crystal, symmetry, system, method, remark, result
Al2 In3 N2 Sb3, "R3m, rhombohedral", -, MACE-MPA-0 (machine-learned potential), -, Voigt–Reuss–Hill shear modulus 15.94 GPa; VRH Young's modulus 43.70 GPa; elastic constant C11 72.57 GPa; elastic constant C12 42.83 GPa; elastic constant C13 45.66 GPa; elastic constant C33 100.2 GPa
SrCd2Au2Al2, R-3m, -, HSE06, -, electronic density of states near the Fermi level (within about 0.2 eV) 0.317 states/eV per atom
Ge1 Mg2 O6 Ti1, "C2/m, monoclinic", -, HSE06, -, calculated direct band gap 4.096 eV
Lu1 N4 Ti3, "P6_3/mmc, hexagonal", -, PBEsol, -, lowest zone-centre optic mode frequency (negative when imaginary) 70.03 cm^-1
Ag5 Eu4 Sr1, "P4/mmm, tetragonal", -, r²SCAN, -, incompressibility 37 GPa
Ag4 Se5 Te1, "I4/m, tetragonal", -, r²SCAN, -, V/N 21.9 Å^3/atom
Cd1 Fe1 Mg5, "Ama2, orthorhombic", -, PBEsol+DMFT, not the ground state, largest screened d-shell local moment in the paramagnetic phase 1.521 μ_B; largest equal-time local magnetic moment of any d shell 2.055 μ_B; ratio of the quasiparticle effective mass to the band mass 2.557
Cd2 N2 Sr1, "P-3m1, trigonal", -, vdW-DF3-opt2, without LO-TO splitting, highest phonon wavenumber at q = 0 (without LO–TO splitting) 349 cm^-1
Ca1 Co2 Pb2, "I4/mmm, tetragonal", -, PBEsol, -, E_f 0.13 eV per atom
Cu2 Ga3 Ti3, "P-62m, hexagonal", -, HSE06, -, electronic density of states near the Fermi level (within about 0.2 eV) 0.328 states/eV per atom
F3 Sc1, "P6_3/mmc, hexagonal", cell parameters taken from YF3, LDA, -, calculated E_gap 3.97 eV
Pt3Pd4Cu, I4/mmm, at 15 GPa, r²SCAN, -, electronic density of states near the Fermi level (within about 0.2 eV) 1.190 states/eV per atom
Cu6 Ni1, "Fmmm, orthorhombic", -, PBEsol, -, calculated E_gap 0.00 eV
RbKNaP, P63mc, -, SevenNet-l3i5 (machine-learned potential), -, lowest zone-centre optic mode frequency (negative when imaginary) 49.15 cm^-1
Bi1 Ni3, "I4/mmm, tetragonal", -, r²SCAN, -, V/N 13.5 Å^3/atom
Al1 Fe5 Ni6, "Immm, orthorhombic", +1.5% [001] uniaxial strain, PBEsol, -, longest Ni–X distance (X = first-shell neighbor) 2.558 Å; mean strain normal to the load axis -0.550 %